Simulation summary

formula, system, theory, r_min(Al-Al) within the cluster [Å], d_min(Cu_surf) [Å], net Bader charge of the cluster [e], "cluster-projected net spin moment, Hirshfeld scheme [μ_B]", "adhesion energy of the cluster to the support, without cluster relaxation energy (positive = attractive) [eV]"
Al ad-cluster of 4 atoms on Cu(111), most favorable stacked or standing-up configuration, r2SCAN+rVV10, 2.57, 2.35, 2.42, 0.0, 7.80